Calculations on a stack of amorphous Al2O3 on SnO(001) (interface (2)) with HISS (remark: one small model of the interface; the same calculation in HSE06 missed its lab check) yield a valence band offset (VBM of SnO less that of amorphous Al2O3) of 3.98 eV and a conduction band offset (CBM of amorphous Al2O3 less that of SnO) of 2.12 eV.
With r2SCAN+rVV10, we obtain for the reaction O-H* + Ru(EtCp)2 → O-Ru(EtCp)* + EtCpH (Ru(EtCp)2 = bis(ethylcyclopentadienyl)ruthenium) on OH-terminated amorphous HfO<sub>2</sub> (6.7 OH nm⁻²) (A = 1.19 nm² per cell) (remark: not checked against measurements; one patch of a glass that a learned potential made) a reaction energy (from the separated reactants to the adsorbed products) of -0.10 eV, a reaction energy (from the separated reactants to the separated products) of 1.28 eV, a reaction energy (from the separated reactants to the separated products, with the surface annealed) of 1.17 eV and a desorption energy of the gaseous product of 1.38 eV.